First-principles data

* β-Si3N4(10-10) with 4.5 NH2 and 4.5 NH per nm², etch step (*N)SiF3 + HF(g) + H2O(g) → *NH + H2O(g) + SiF4(g) (HF breaking the last Si-N back bond, with H2O as the proton's relay; once the site has reacted with 2 HF; the site also has a dative bond to *NH2), 1.32 nm² cell: transition-state theory on HSE06-D3(BJ)//r²SCAN+rVV10 with a ωB97M-V cluster correction (remark: r2SCAN+rVV10 missed its lab check on barriers) common logarithm of the rate coefficient in s⁻¹ for crossing the barrier from the adsorbed state at 25 °C -7.7, common logarithm of the rate coefficient in s⁻¹ for crossing the barrier from the adsorbed state at 250 °C 0.9, common logarithm of the rate coefficient in s⁻¹ for crossing the barrier from the adsorbed state at 600 °C 5.4
* zircon (ZrSiO₄), Pd interstitial (Pdᵢ): HSE06 (remark: a lower state may be missing; less sure for a partly filled d or f shell; the host's gap may be too narrow; this method missed its lab check) (4+/3+) thermodynamic transition level above the valence band edge 0.53 eV, (4+/3+) thermodynamic transition level below the conduction band edge 5.93 eV, (3+/2+) thermodynamic transition level above the valence band edge 1.20 eV, (3+/2+) thermodynamic transition level below the conduction band edge 5.26 eV, (2+/+) thermodynamic transition level above the valence band edge 2.29 eV, (2+/+) thermodynamic transition level below the conduction band edge 4.17 eV
* Si nitride Si-N scission by HF (Si(OH)₃-NHSiH₃ cluster, aqueous phase), 1 further explicit water, etchant at 1 mol/L, associative path: B3LYP-D4/C-PCM (remark: this method missed its lab check; ωB97M-V's Si-N barriers are far below those from measured etch rates) free energy rise between the two structures that determine the ωB97M-V barrier (25 °C) 67.9 kJ/mol
* hydroxylated wurtzite ZnO(0001) (5.6 bridging OH/nm²), surface O atom (bonded to 2 Zn, and to In of the adsorbate; 0.1 Å above the adsorbate-free surface's top heavy atom) beside the adsorbed product of the step O-InMe(dmp)* + H2O → O-In(OH)(dmp)* + CH4 (earlier: InMe2(dmp) binds at O-H and loses Me as CH4; dmp = 3-dimethylaminopropyl), adsorption density 0.92 nm⁻²: PBEsol ΔSCF on r²SCAN+rVV10 geometries (remark: its lab check passed, but had no case like this; the slab has an unscreened polarization field; the slab's own field lowers the top's lines by roughly 0.2 eV against the substrate's; the product may have lower forms) O 1s binding energy (referenced to the vacuum level of the adsorbate-free surface, calibrated to one measured line) 532.64 eV, O 1s relative binding energy (substrate line set to zero) -0.88 eV
* a single Ru adatom on Pt(111) with a quarter monolayer of C: transition-state theory on r²SCAN+rVV10 (remark: not checked against measurements; the search for paths was incomplete; a lower route may have been missed; the program warned about an electronic state; the added element's arrangement is assumed) Γ_hop per path in the easiest direction at 25 °C 3e-08 s⁻¹, Γ_hop per path in the easiest direction at 100 °C 0.00038 s⁻¹, Γ_hop per path in the easiest direction at 250 °C 17 s⁻¹, Γ_hop per path in the easiest direction at 400 °C 6800 s⁻¹
* the reaction Si2Cl6* → SiCl2SiCl3* + Cl* on Si-terminated Mo3Si(110) precovered with 5.9 Br per nm², 1.35 nm² cell: r²SCAN+rVV10//rev-vdW-DF2 (remark: the same calculation in rev-vdW-DF2 missed its lab check on clean surfaces' barriers; DFT didn't follow the whole path; it binds differently on the clean surface; the clean surface's value is doubtful) ΔETS relative to the clean surface (gas-phase reference for both) 1.53 eV
* first intermediate in the aqueous cleavage of the Si-N bond of Si(NHSiH3)F2-NHSiH3 (a cluster model of silicon nitride) by HF2⁻ with NH4⁺, 3 further explicit waters, etchant at 1 mol/L, its parts already together, associative path; at this point: adduct: ωB97M-V/SMD//B3LYP-D4 Si–N(leaving group) Wiberg bond index 0.72, intrinsic atomic orbital partial charge on the central silicon atom 1.90 e, charge of the departing N atom in the intrinsic atomic orbital basis -1.19 e
* amorphous SiO2 with 4.1 OH per nm², band of the O-H stretch of weakly hydrogen-bonded OH bonded to Si (one mode per cell) at the reacting site after the step O-H* + O-MoOCl3* → (O)2MoOCl2* + HCl (earlier: MoOCl4 binds at O-H and loses Cl as HCl), 1.5 nm² cell: r²SCAN+rVV10 (remark: one small patch, and a learned potential made the glass; the product may have lower forms) mean length of the bonds involved in the stretch 0.972 angstrom, interatomic force constant along the bond axis, from the Cartesian Hessian 44.4 eV/Å², dHB(H···Cl) 2.32 angstrom
* O adatom on a freestanding h-BN monolayer: HSE06 (remark: the carrier is lower when delocalised; such values missed their lab check) (+/0) thermodynamic transition level above the valence band edge -1.43 eV, (+1/0) transition level referenced to vacuum -7.99 eV
* m-phase HfO₂ (P21/c) containing gallium at 9.38% and vanadium at 9.38% of all cations, cell and ions relaxed to zero stress, single Hf₂₆Ga₃V₃O₆₄ SQS cell: HSE06 (remark: not checked against measurements) shortest pseudocubic lattice parameter 5.078 angstrom, middle pseudocubic lattice parameter 5.088 angstrom, longest pseudocubic axis 5.345 angstrom
* hydroxylated alpha-Al₂O₃ (0001) surface with 15.3 bridging OH groups per square nanometre, reaction O-AlEt2* + O3 → O-AlEt(CH2CH2-OOOH)* (oxidant's insertion; following O-H* + AlEt3 → O-AlEt2* + C2H6; the grafted Al is bonded to one O and one OH of the surface), 1.37 nm² supercell: rev-vdW-DF2//r²SCAN+rVV10 (remark: not checked against measurements; a barrierless path may exist; a lower path may exist; its electronic state is in doubt; one determinant describes ozone poorly) activation energy from the adsorbed state 0.26 eV
* Si (silicon), Cr–Ga defect pair (Crᵢ–Ga_Si), M_tot = 4 μ_B at q = +1, M_tot = 5 μ_B at q = 0: DD-r²SCAN (remark: such values missed their lab check) lattice relaxation energy in charge state +1, starting from the relaxed structure of charge state 0 0.06 eV, SHR in charge state +1, from the geometry of charge state 0 2.9, 1D effective phonon energy ħΩ, charge +1, +1/0 CCD 20 meV, lattice relaxation energy in charge state 0, starting from the relaxed structure of charge state +1 0.07 eV, SHR in charge state 0, from the geometry of charge state +1 3.2, 1D effective phonon energy ħΩ, charge 0, +1/0 CCD 21 meV